Calculated properties

## zinc thiogallate [P-3m1, no. 164]
HSE06+D3 results
calculated VBM–CBM gap: 1.63 eV

## Cr2Ni2AgAu3 [Fmmm]
r²SCAN+rVV10 results
calculated VBM–CBM gap: 0.00 eV

## Co<sub>5</sub>Ni<sub>3</sub> [I-4m2, no. 119]
HSE06 results
calculated VBM–CBM gap: 0.00 eV

## Ni<sub>2</sub>CuSn [Fm-3m, no. 225], (111)-plane biaxial strain: -3%, cell clamped out of plane
r²SCAN+SOC results
calculated VBM–CBM gap: 0.00 eV

## BaLa2Nb2O9 [I4/mmm]
HSE06+D3(BJ) results
calculated VBM–CBM gap: 2.78 eV

## Ca<sub>2</sub>In [Cmcm, no. 63], at p = 1.5 GPa
TASK results
calculated VBM–CBM gap: 0.00 eV

## MoPt<sub>2</sub>Se<sub>6</sub> [C2/m, no. 12]
PBEsol+SOC results
calculated VBM–CBM gap: 0.00 eV

## triclinic H2AlCl5 [P1, #1]
LDA results
calculated VBM–CBM gap: 5.31 eV